First-principles data

ωB97M-V/SMD//B3LYP-D4 gives acid-promoted hydrolysis of the Zr–N linkage in Zr(OH)$_{3}$-NHZr(OH)$_{3}$, a molecular model of surface-oxidised zirconium nitride, by H$_{3}$O⁺ in the aqueous phase (3 further explicit waters, etchant at 1 mol/L, hydrolysis) (remark: this method missed its lab check; includes the metal's uptake of water; the metal may hold too few waters; forms with a further bridge, which can be much lower, were left out) a free energy barrier to Zr–N bond breaking measured from the isolated reactants at 25 °C of -126.4 kJ/mol and a ΔG of the product complex vs. separated reactants (25 °C) of -227.5 kJ/mol.
r2SCAN+rVV10 predicts that initially bare Ru(10-10), after adsorbing 4.4 H per nm² (0.92 nm² cell) (remark: its electronic state is in doubt; r2SCAN+rVV10's magnetism here may be an artefact) has a q_H from Bader charge analysis, averaged over added H with 2 Ru in the first coordination shell of -0.27 e and a d(H-Ru), mean for added H bonded to 2 Ru of 1.801 angstrom.
transition-state theory on HSE06-D3(BJ)//r2SCAN+rVV10 with a ωB97M-V cluster correction gives the reaction O-BMe2* + NH3 → O-BMe(NH2)* + CH4 (co-reactant's ligand exchange; following O-H* + BMe3 → O-BMe2* + CH4; the grafted B is bonded to one O of the surface) on α-cristobalite SiO2(101) with 4.9 single silanols per nm² (1.63 nm² cell) (remark: r2SCAN+rVV10 missed its lab check on barriers) a log10 of the number of barrier crossings per second per free site from the gas at 1 Torr and 100 °C of -11.5, a log10 of the number of barrier crossings per second per free site from the gas at 1 Torr and 200 °C of -9.3, a log10 of the number of barrier crossings per second per free site from the gas at 1 Torr and 300 °C of -7.8, a log10 of the number of barrier crossings per second per free site from the gas at 1 Torr and 400 °C of -6.7, a log10 of the rate constant (s⁻¹) for reaction from the adsorbed state at 100 °C of -10.8 and a log10 of the rate constant (s⁻¹) for reaction from the adsorbed state at 200 °C of -6.1.
r2SCAN+rVV10 predicts that the reaction N2H4 → NHNH2* + H* (dissociative adsorption) on bare Ni(111) (0.83 nm² cell) (remark: not checked against measurements) has a pre-reaction adsorption energy, negative when bound of -1.45 eV and a reaction energy ΔE, separated reactants → product of -2.00 eV.
ωB97M-V/C-PCM//B3LYP-D4 gives the aqueous cleavage of the V-O bond of VO(OH)2-OVO(OH)2 (a cluster model of V2O5) by H2O2 (keeping its O-O bond) (3 further explicit waters, etchant at 1 mol/L, a path on which the metal first binds the new group) (remark: this method missed its lab check; the metal has fewer neighbors than in many solids, so may react far more easily than its film; the metal may hold too few waters; ωB97M-V's barriers on metals are below measured ones; forms with a further bridge, which can be much lower, were left out) a Δ‡G at 25 °C (greatest increase from the reactants or any preceding local minimum) of 51.4 kJ/mol and a log10(k$_{Eyring}$/s⁻¹) per bond at 25 °C with 1 mol/L etchant of 3.8.
PBEsol ΔSCF on r2SCAN geometries gives a Ta atom (bonded to 5 O at 1.83 to 2.14 Å; 2.4 Å from the defect's centre; 3.3 Å into the amorphous Ta2O5 from the electrode's outer plane) at an O vacancy (1.9 Å into the amorphous Ta2O5 from the electrode's outer plane) in a stack of TiN(001)–amorphous Ta$_{2}$O$_{5}$–TiN(001) junction with O added at an areal density of 5.2 nm⁻² (remark: atoms' shifts narrowly missed their lab check; one small model of the interface; a lower structure may be missing; the oxide's binding energies are probably too high) a Ta 4f core-level shift relative to the free TaF$_{5}$ molecule (solid BE from E$_{F}$, molecular BE from E$_{vac}$) of -10.14 eV.
HSE06 predicts that the Ga-Y pair (GaHf–YZr) in HZO in Pc, monoclinic (an ordered alloy, in its lowest form at each charge) (remark: the pair may not be bound; its two charges lie on unlike sites or axes; not checked against measurements) has a (0/-2) charge transition level above the VBM at -1.5% hydrostatic volume change of 1.370 eV, a (0/-2) charge transition level above the VBM at +1.5% hydrostatic volume change of 1.406 eV, a CTL (0/-2) referenced to the valence band edge, -2% in-plane biaxial strain on (001) of 1.345 eV, a CTL (0/-2) referenced to the valence band edge, +2% in-plane biaxial strain on (001) of 1.399 eV, a (0/-2) charge transition level above the VBM at -1% strain under uniaxial stress along [100] of 1.391 eV and a (0/-2) charge transition level above the VBM at +1% strain under uniaxial stress along [100] of 1.381 eV.
HSE06 predicts that Si on Hf's site near the interface of monoclinic HfO2(001) on amorphous SiO2 (5.8 Å into the monoclinic HfO2 from interface 1, at a site bonded to 7 O) (remark: one site in one model; its depth differs with its charge) has an integrated spin density in charge state +1 of 1 Bohr magnetons, a shortest interatomic distance from the Si atom to a bonded neighbour, O, charge state +1 of 1.618 angstrom, a Q(Si) from IAO analysis, charge state +1 of 1.72 e and a largest Hirshfeld atomic magnetic moment, on O, in charge state +1 of 0.70 Bohr magnetons.
RPBE predicts that the fcc Ir Σ9 (114)[1$\bar{1}$0] symmetrical tilt grain boundary containing Mo (0.8 solute atoms per nm²) (remark: the same calculation in r2SCAN missed its lab check; a lower structure may exist) has a segregation energy at the most stable site, relative to the most stable site in bulk Ir (negative = bound) of -0.33 eV.
r2SCAN+rVV10 gives Al incorporated on the Zn sublattice (AlZn) in MgZnSe$_{2}$ in P$\bar{4}$m2, tetragonal (an ordered alloy) an Al–Se nearest-neighbour bond length for charge +1 of 2.40 angstrom and a distance of the Al atom from the lattice site, charge +1 of 0.01 angstrom.
r2SCAN gives Sb hopping between interstitial positions in rhombohedral LAO (path: the lowest for long-range travel, charge +3) (remark: rough, as the host's stress is far from linear; a rival form or path lies close; an unconfirmed saddle; not checked against measurements) a minimum eigenvalue of ΔP$_{ij}$ = P$_{ij}$(saddle) − ⟨P$_{ij}$(ground state)⟩, averaged over orientations, P being the elastic dipole tensor (positive for expansion) of 2.4 eV, a second-largest eigenvalue of the migration dipole tensor P$_{sad}$ − ⟨P$_{gs}$⟩, ground state averaged over its orientations, positive sign for dilation of 7.3 eV and a largest principal value of the saddle-point elastic dipole tensor relative to the orientationally averaged ground-state dipole tensor (positive for lattice expansion) of 11.8 eV.
r2SCAN on r2SCAN+rVV10 geometries gives an N atom (in CH3N; bonded to C, and to 3 W of the surface) of the adsorbed product of the step NMe2* → NMe* + CH3* (earlier: NMe2 is adsorbed alone) on bare W(110) (coverage 0.88 per nm²) (remark: the product may have lower forms) a N Bader charge (ground state) of -1.39 e, an atoms-in-molecules (AIM) charge on N with the core vacancy present and its charge counted of -1.28 e and a Bader electrons gained by the adsorbate upon core-hole creation (overestimates the charge transfer) of 0.72.